formula; space group; method; remark; electron effective mass [m₀]
ScAl5N6; P-4m2; TASK; -; 0.57
NaSScSe; R3m, no. 160; PBEsol; -; 0.91
CaCdNH; P63mc; MS-B86bl; -; 0.25
OTe2Zn3; Cmc21, no. 36; r2SCAN+rVV10; -; 0.13
ordered GaP0.5As0.25Sb0.25; Pmm2, no. 25; PBEsol; -; 0.06
C3Si2Ti; P3m1, no. 156; MS0; doubtful; 0.82
Au2Ga2SSe3; C2; PBEsol; -; 0.11
O5Sr2Zn3; Immm, no. 71; HISS; -; 0.39
RbCd2BO3Cl2; R32; HISS; -; 0.54
SrHfF6; Fm-3m; PBEsol; -; 0.65
Na2Li2SSe; P4mm; WC; -; 0.26
HfLaNbO6; P-31c, no. 163; PBEsol; doubtful; 2.78
Se3Sr; P-421m, no. 113; WC; -; 0.46
F4GaLi; Cmmm, no. 65; PBEsol+SOC; -; 0.62
GaInN6Sc4; P3m1, no. 156; r2SCAN; -; 0.38
Br2GeY2; R-3m, no. 166; r2SCAN+D3(BJ); -; 0.35
ordered SrS0.25Se0.75; P4/mmm, no. 123; PBEsol; doubtful; 0.37
GePb3S4; Amm2, no. 38; PBEsol; -; 0.23
BaCaSn2Te4; P2/m; PBEsol; -; 0.19
ordered K0.75Rb0.25ClF; Amm2, no. 38; r2SCAN; -; 1.70
BaCaGeS4; P21/m, no. 11; r2SCAN; -; 0.87
ordered In0.25Ga0.25Al0.5Sb; P-4m2, no. 115; r2SCAN; -; 0.13
ordered In0.6Al0.4P0.6As0.4; R3m, no. 160; PBEsol; -; 0.07
BaPBiO6; P312; r2SCAN; -; 0.51